Computed values

Be + Cd system (two neutral atoms in free space), lowest-energy electronic solution found; scalar-relativistic r2SCAN; highest occupied molecular orbital energy at a separation of 0.125 Å -5.98 eV; highest occupied molecular orbital energy at a separation of 0.15 Å -6.00 eV; highest occupied molecular orbital energy at a separation of 0.2 Å -6.17 eV; highest occupied molecular orbital energy at a separation of 0.25 Å -5.13 eV; highest occupied molecular orbital energy at a separation of 0.3 Å -5.04 eV; highest occupied molecular orbital energy at a separation of 0.35 Å -5.15 eV
an isolated pair of neutral Y and Tl atoms, lowest electronic state found; scalar-relativistic r2SCAN; highest occupied molecular orbital energy at a separation of 0.8 Å -4.07 eV; highest occupied molecular orbital energy at a separation of 0.9 Å -3.97 eV; highest occupied molecular orbital energy at a separation of 1 Å -3.93 eV; highest occupied molecular orbital energy at a separation of 1.1 Å -3.86 eV; highest occupied molecular orbital energy at a separation of 1.2 Å -3.55 eV; highest occupied molecular orbital energy at a separation of 1.3 Å -3.56 eV
Y + La system (two neutral atoms in free space), lowest-energy electronic solution found; scalar-relativistic r2SCAN; highest occupied molecular orbital energy at a separation of 2.4 Å -2.93 eV
Li + Hf system (two neutral atoms in free space), lowest-energy electronic solution found; scalar-relativistic r2SCAN; highest occupied molecular orbital energy at a separation of 0.9 Å -3.97 eV; highest occupied molecular orbital energy at a separation of 1 Å -3.93 eV; highest occupied molecular orbital energy at a separation of 1.1 Å -3.89 eV; highest occupied molecular orbital energy at a separation of 1.2 Å -3.84 eV; highest occupied molecular orbital energy at a separation of 1.3 Å -3.79 eV; highest occupied molecular orbital energy at a separation of 1.4 Å -3.71 eV
Zr + Au system (two neutral atoms in free space), lowest-energy electronic solution found; scalar-relativistic r2SCAN; highest occupied molecular orbital energy at a separation of 0.8 Å -3.57 eV; highest occupied molecular orbital energy at a separation of 0.9 Å -3.59 eV; highest occupied molecular orbital energy at a separation of 1 Å -3.57 eV; highest occupied molecular orbital energy at a separation of 1.1 Å -3.60 eV; highest occupied molecular orbital energy at a separation of 1.2 Å -3.65 eV; highest occupied molecular orbital energy at a separation of 1.3 Å -3.66 eV
Ti + Zr system (two neutral atoms in free space), lowest-energy electronic solution found; scalar-relativistic r2SCAN; highest occupied molecular orbital energy at a separation of 0.6 Å -4.84 eV; highest occupied molecular orbital energy at a separation of 0.7 Å -4.44 eV; highest occupied molecular orbital energy at a separation of 0.8 Å -5.74 eV; highest occupied molecular orbital energy at a separation of 0.9 Å -5.37 eV; highest occupied molecular orbital energy at a separation of 1 Å -4.44 eV; highest occupied molecular orbital energy at a separation of 1.1 Å -3.90 eV
Cl + Kr system (two neutral atoms in free space), lowest-energy electronic solution found; scalar-relativistic r2SCAN; highest occupied molecular orbital energy at a separation of 0.5 Å -4.26 eV; highest occupied molecular orbital energy at a separation of 0.6 Å -3.49 eV; highest occupied molecular orbital energy at a separation of 0.7 Å -3.33 eV; highest occupied molecular orbital energy at a separation of 0.8 Å -3.97 eV; highest occupied molecular orbital energy at a separation of 0.9 Å -2.52 eV; highest occupied molecular orbital energy at a separation of 1 Å -1.47 eV
single gas-phase pair of neutral V atoms, lowest-energy electronic solution found; scalar-relativistic r2SCAN; highest occupied molecular orbital energy at a separation of 0.5 Å -3.24 eV; highest occupied molecular orbital energy at a separation of 0.6 Å -3.93 eV; highest occupied molecular orbital energy at a separation of 0.7 Å -3.59 eV; highest occupied molecular orbital energy at a separation of 0.8 Å -3.39 eV; highest occupied molecular orbital energy at a separation of 0.9 Å -4.82 eV; highest occupied molecular orbital energy at a separation of 1 Å -3.44 eV
Na + Co system (two neutral atoms in free space), lowest-energy electronic solution found; scalar-relativistic r2SCAN; highest occupied molecular orbital energy at a separation of 1 Å -3.57 eV; highest occupied molecular orbital energy at a separation of 1.1 Å -2.91 eV; highest occupied molecular orbital energy at a separation of 1.2 Å -2.58 eV; highest occupied molecular orbital energy at a separation of 1.3 Å -3.51 eV; highest occupied molecular orbital energy at a separation of 1.4 Å -3.91 eV; highest occupied molecular orbital energy at a separation of 1.5 Å -4.09 eV
an isolated pair of neutral B and Zn atoms, lowest electronic state found; scalar-relativistic r2SCAN; highest occupied molecular orbital energy at a separation of 0.35 Å -6.13 eV; highest occupied molecular orbital energy at a separation of 0.4 Å -6.09 eV; highest occupied molecular orbital energy at a separation of 0.45 Å -5.98 eV; highest occupied molecular orbital energy at a separation of 0.5 Å -5.66 eV; highest occupied molecular orbital energy at a separation of 0.6 Å -6.18 eV; highest occupied molecular orbital energy at a separation of 0.7 Å -6.21 eV
single gas-phase pair of neutral Au atoms, lowest-energy electronic solution found; scalar-relativistic r2SCAN; highest occupied molecular orbital energy at a separation of 1 Å -6.56 eV; highest occupied molecular orbital energy at a separation of 1.1 Å -5.38 eV; highest occupied molecular orbital energy at a separation of 1.2 Å -5.92 eV; highest occupied molecular orbital energy at a separation of 1.3 Å -4.58 eV; highest occupied molecular orbital energy at a separation of 1.4 Å -4.67 eV; highest occupied molecular orbital energy at a separation of 1.5 Å -4.94 eV
Xe + Ba system (two neutral atoms in free space), lowest-energy electronic solution found; scalar-relativistic r2SCAN; highest occupied molecular orbital energy at a separation of 0.35 Å -3.87 eV; highest occupied molecular orbital energy at a separation of 0.4 Å -4.26 eV; highest occupied molecular orbital energy at a separation of 0.45 Å -5.73 eV; highest occupied molecular orbital energy at a separation of 0.5 Å -7.70 eV; highest occupied molecular orbital energy at a separation of 0.6 Å -5.54 eV; highest occupied molecular orbital energy at a separation of 0.7 Å -4.39 eV
V + Fe system (two neutral atoms in free space), lowest-energy electronic solution found; scalar-relativistic r2SCAN; highest occupied molecular orbital energy at a separation of 1.1 Å -3.03 eV; highest occupied molecular orbital energy at a separation of 1.2 Å -2.89 eV; highest occupied molecular orbital energy at a separation of 1.3 Å -2.77 eV; highest occupied molecular orbital energy at a separation of 1.4 Å -2.61 eV; highest occupied molecular orbital energy at a separation of 1.5 Å -2.78 eV; highest occupied molecular orbital energy at a separation of 1.6 Å -2.73 eV
Mn + I system (two neutral atoms in free space), lowest-energy electronic solution found; scalar-relativistic r2SCAN; highest occupied molecular orbital energy at a separation of 1.3 Å -4.72 eV; highest occupied molecular orbital energy at a separation of 1.4 Å -5.15 eV; highest occupied molecular orbital energy at a separation of 1.5 Å -4.85 eV; highest occupied molecular orbital energy at a separation of 1.6 Å -4.58 eV; highest occupied molecular orbital energy at a separation of 1.8 Å -4.22 eV; highest occupied molecular orbital energy at a separation of 2 Å -4.14 eV
H + In system (two neutral atoms in free space), lowest-energy electronic solution found; scalar-relativistic r2SCAN; highest occupied molecular orbital energy at a separation of 0.25 Å -4.23 eV; highest occupied molecular orbital energy at a separation of 0.3 Å -4.18 eV; highest occupied molecular orbital energy at a separation of 0.35 Å -4.15 eV; highest occupied molecular orbital energy at a separation of 0.4 Å -4.13 eV; highest occupied molecular orbital energy at a separation of 0.45 Å -4.12 eV; highest occupied molecular orbital energy at a separation of 0.5 Å -4.11 eV
P + Ar system (two neutral atoms in free space), lowest-energy electronic solution found; scalar-relativistic r2SCAN; highest occupied molecular orbital energy at a separation of 0.45 Å -7.13 eV; highest occupied molecular orbital energy at a separation of 0.5 Å -6.06 eV; highest occupied molecular orbital energy at a separation of 0.6 Å -3.94 eV; highest occupied molecular orbital energy at a separation of 0.7 Å -2.50 eV; highest occupied molecular orbital energy at a separation of 0.8 Å -3.58 eV; highest occupied molecular orbital energy at a separation of 0.9 Å -2.52 eV
an isolated pair of neutral Co and Lu atoms, lowest electronic state found; scalar-relativistic r2SCAN; highest occupied molecular orbital energy at a separation of 0.3 Å -5.94 eV; highest occupied molecular orbital energy at a separation of 0.35 Å -5.59 eV; highest occupied molecular orbital energy at a separation of 0.4 Å -4.92 eV; highest occupied molecular orbital energy at a separation of 0.45 Å -5.02 eV; highest occupied molecular orbital energy at a separation of 0.5 Å -4.36 eV; highest occupied molecular orbital energy at a separation of 0.6 Å -3.62 eV
Sc + Nb system (two neutral atoms in free space), lowest-energy electronic solution found; scalar-relativistic r2SCAN; highest occupied molecular orbital energy at a separation of 1.2 Å -4.15 eV; highest occupied molecular orbital energy at a separation of 1.3 Å -3.79 eV; highest occupied molecular orbital energy at a separation of 1.4 Å -3.49 eV; highest occupied molecular orbital energy at a separation of 1.5 Å -3.08 eV; highest occupied molecular orbital energy at a separation of 1.6 Å -2.85 eV; highest occupied molecular orbital energy at a separation of 1.8 Å -2.77 eV
Ga + Ag system (two neutral atoms in free space), lowest-energy electronic solution found; scalar-relativistic r2SCAN; highest occupied molecular orbital energy at a separation of 0.7 Å -5.04 eV; highest occupied molecular orbital energy at a separation of 0.8 Å -5.60 eV; highest occupied molecular orbital energy at a separation of 0.9 Å -5.57 eV; highest occupied molecular orbital energy at a separation of 1 Å -5.16 eV; highest occupied molecular orbital energy at a separation of 1.1 Å -4.48 eV; highest occupied molecular orbital energy at a separation of 1.2 Å -4.23 eV
Co + Sr system (two neutral atoms in free space), lowest-energy electronic solution found; scalar-relativistic r2SCAN; highest occupied molecular orbital energy at a separation of 0.6 Å -2.25 eV; highest occupied molecular orbital energy at a separation of 0.7 Å -2.80 eV; highest occupied molecular orbital energy at a separation of 0.8 Å -2.84 eV; highest occupied molecular orbital energy at a separation of 0.9 Å -2.89 eV; highest occupied molecular orbital energy at a separation of 1 Å -2.89 eV; highest occupied molecular orbital energy at a separation of 1.1 Å -2.87 eV
an isolated pair of neutral K and Mo atoms, lowest electronic state found; scalar-relativistic r2SCAN; highest occupied molecular orbital energy at a separation of 0.6 Å -5.01 eV; highest occupied molecular orbital energy at a separation of 0.7 Å -4.85 eV; highest occupied molecular orbital energy at a separation of 0.8 Å -5.09 eV; highest occupied molecular orbital energy at a separation of 0.9 Å -4.34 eV; highest occupied molecular orbital energy at a separation of 1 Å -4.55 eV; highest occupied molecular orbital energy at a separation of 1.1 Å -4.53 eV
Ca + Ag system (two neutral atoms in free space), lowest-energy electronic solution found; scalar-relativistic r2SCAN; highest occupied molecular orbital energy at a separation of 1.2 Å -2.88 eV; highest occupied molecular orbital energy at a separation of 1.3 Å -2.82 eV; highest occupied molecular orbital energy at a separation of 1.4 Å -2.73 eV; highest occupied molecular orbital energy at a separation of 1.5 Å -2.64 eV; highest occupied molecular orbital energy at a separation of 1.6 Å -3.01 eV; highest occupied molecular orbital energy at a separation of 1.8 Å -3.10 eV
B + Ba system (two neutral atoms in free space), lowest-energy electronic solution found; scalar-relativistic r2SCAN; highest occupied molecular orbital energy at a separation of 0.45 Å -1.59 eV; highest occupied molecular orbital energy at a separation of 0.5 Å -2.17 eV; highest occupied molecular orbital energy at a separation of 0.6 Å -2.32 eV; highest occupied molecular orbital energy at a separation of 0.7 Å -2.78 eV; highest occupied molecular orbital energy at a separation of 0.8 Å -3.67 eV; highest occupied molecular orbital energy at a separation of 0.9 Å -3.87 eV
an isolated pair of neutral Ti and Os atoms, lowest electronic state found; scalar-relativistic r2SCAN; highest occupied molecular orbital energy at a separation of 0.7 Å -3.16 eV; highest occupied molecular orbital energy at a separation of 0.8 Å -3.71 eV; highest occupied molecular orbital energy at a separation of 0.9 Å -3.76 eV; highest occupied molecular orbital energy at a separation of 1 Å -3.67 eV; highest occupied molecular orbital energy at a separation of 1.1 Å -3.60 eV; highest occupied molecular orbital energy at a separation of 1.2 Å -3.59 eV
an isolated pair of neutral Mg and Pt atoms, lowest electronic state found; scalar-relativistic r2SCAN; highest occupied molecular orbital energy at a separation of 0.25 Å -3.37 eV; highest occupied molecular orbital energy at a separation of 0.3 Å -3.29 eV; highest occupied molecular orbital energy at a separation of 0.35 Å -3.96 eV; highest occupied molecular orbital energy at a separation of 0.4 Å -3.96 eV; highest occupied molecular orbital energy at a separation of 0.45 Å -4.31 eV; highest occupied molecular orbital energy at a separation of 0.5 Å -4.70 eV
Ca + Pt system (two neutral atoms in free space), lowest-energy electronic solution found; scalar-relativistic r2SCAN; highest occupied molecular orbital energy at a separation of 0.3 Å -4.80 eV; highest occupied molecular orbital energy at a separation of 0.35 Å -4.55 eV; highest occupied molecular orbital energy at a separation of 0.4 Å -4.26 eV; highest occupied molecular orbital energy at a separation of 0.45 Å -2.51 eV; highest occupied molecular orbital energy at a separation of 0.5 Å -2.19 eV; highest occupied molecular orbital energy at a separation of 0.6 Å -2.81 eV
P + Ru system (two neutral atoms in free space), lowest-energy electronic solution found; scalar-relativistic r2SCAN; highest occupied molecular orbital energy at a separation of 1.1 Å -3.25 eV; highest occupied molecular orbital energy at a separation of 1.2 Å -3.69 eV; highest occupied molecular orbital energy at a separation of 1.3 Å -4.02 eV; highest occupied molecular orbital energy at a separation of 1.4 Å -4.06 eV; highest occupied molecular orbital energy at a separation of 1.5 Å -3.91 eV; highest occupied molecular orbital energy at a separation of 1.6 Å -3.85 eV
Ge + Os system (two neutral atoms in free space), lowest-energy electronic solution found; scalar-relativistic r2SCAN; highest occupied molecular orbital energy at a separation of 0.35 Å -2.63 eV; highest occupied molecular orbital energy at a separation of 0.4 Å -2.94 eV; highest occupied molecular orbital energy at a separation of 0.45 Å -3.11 eV; highest occupied molecular orbital energy at a separation of 0.5 Å -3.68 eV; highest occupied molecular orbital energy at a separation of 0.6 Å -4.94 eV; highest occupied molecular orbital energy at a separation of 0.7 Å -4.91 eV
an isolated pair of neutral Nb and I atoms, lowest electronic state found; scalar-relativistic r2SCAN; highest occupied molecular orbital energy at a separation of 0.35 Å -5.20 eV; highest occupied molecular orbital energy at a separation of 0.4 Å -4.48 eV; highest occupied molecular orbital energy at a separation of 0.45 Å -4.58 eV; highest occupied molecular orbital energy at a separation of 0.5 Å -3.75 eV; highest occupied molecular orbital energy at a separation of 0.6 Å -2.62 eV; highest occupied molecular orbital energy at a separation of 0.7 Å -3.75 eV
S + Hg system (two neutral atoms in free space), lowest-energy electronic solution found; scalar-relativistic r2SCAN; highest occupied molecular orbital energy at a separation of 1.3 Å -6.28 eV; highest occupied molecular orbital energy at a separation of 1.4 Å -6.21 eV; highest occupied molecular orbital energy at a separation of 1.5 Å -6.16 eV; highest occupied molecular orbital energy at a separation of 1.6 Å -6.13 eV; highest occupied molecular orbital energy at a separation of 1.8 Å -6.05 eV; highest occupied molecular orbital energy at a separation of 2 Å -5.92 eV
Ti + As system (two neutral atoms in free space), lowest-energy electronic solution found; scalar-relativistic r2SCAN; highest occupied molecular orbital energy at a separation of 2 Å -4.49 eV
an isolated pair of neutral C and Mn atoms, lowest electronic state found; scalar-relativistic r2SCAN; highest occupied molecular orbital energy at a separation of 0.1 Å -3.55 eV; highest occupied molecular orbital energy at a separation of 0.125 Å -3.34 eV; highest occupied molecular orbital energy at a separation of 0.15 Å -3.20 eV; highest occupied molecular orbital energy at a separation of 0.2 Å -3.05 eV; highest occupied molecular orbital energy at a separation of 0.25 Å -2.96 eV; highest occupied molecular orbital energy at a separation of 0.3 Å -2.92 eV